formula & space group & case & theory & remark & result \\
\hline
Y$_2$LaInO & P4/mmm & - & r2SCAN+D3(BJ)-ATM & - & computed bandgap energy 0.00 eV \\
Cs2AgIrCl6 & P-3m1 & - & r²SCAN & - & effective mass of electrons 1.45 m0 \\
Ba$_2$AuCu$_2$ & R$\bar{3}$m & - & HSE & doubtful & average DOS within approximately ±0.2 eV of the Fermi level 0.566 states/eV per atom \\
Ta$_2$W$_2$Mo & C2/m & - & EAM (force field) & without LO-TO splitting & ω$_{max}$(Γ) 215 1/cm \\
Cs$_2$SrOsO$_6$ & Fm$\bar{3}$m & - & r2SCAN+D3(BJ) & - & effective mass of electrons 0.86 m0 \\
RbRhSe$_2$ & R3m & - & GGA-PBEsol & - & K$_0$ 58 GPa \\
titanium ditelluride & Fd$\bar{3}$m & - & GGA-PBEsol & - & ν$_{VRH}$ 0.321; longitudinal wave velocity of the polycrystalline aggregate 3.241 km/s; shear sound speed (polycrystalline) 1.665 km/s; θ$_D$ from elastic constants 186.9 K \\
SnSi5 & P3m1 & - & GGA-PBEsol & - & ΔH$_f$ 0.10 eV per atom \\
ordered Ba$_{0.5}$Sr$_{0.5}$Te & P4/mmm & -2% uniaxial strain along [001] & PET-OMat-S (machine-learned potential) & - & total energy per atom referenced to zero strain 3.876 meV per atom; uniaxial tensile stress (negative in compression) -1.555 GPa \\
HfNbV2C4 & P2/m & - & r²SCAN & - & ΔH$_f$ -0.69 eV per atom \\
ordered MgSiP$_{1.5}$As$_{0.5}$ & C2 & - & mBJ & - & computed lowest direct bandgap 2.053 eV \\
ordered YInSe$_{1.5}$S$_{1.5}$ & P1 & - & r2SCAN+D3(BJ) & doubtful & hole effective mass (harmonic mean over directions) 0.957 m0 \\
Hf$_2$Co$_3$Al & R$\bar{3}$m & - & TPSS & - & average DOS within approximately ±0.2 eV of the Fermi level 0.769 states/eV per atom \\
MnCoZn4 & P4/mmm & - & GGA-PBEsol & - & mean atomic volume 12.6 Å^3/atom \\
K6O2Te & P-31m & - & HSE & without LO-TO splitting & ω$_{max}$(Γ) 304 1/cm \\
Nb$_6$CN$_5$ & P$\bar{3}$m1 & - & r2SCAN+SOC & - & average DOS within approximately ±0.4 eV of the Fermi level 0.434 states/eV per atom \\